V_O defect in amorphous InGaZnO4 with a low density of 5.53 g/cm³, model 7 (168 atoms/cell), Fermi level at E_C, reservoir ½O2 by DFT-HSE06 (remark: a learned potential made the glass; not checked against measurements) -> lowest formation energy plus long-range migration barrier (charge +2) 4.00 eV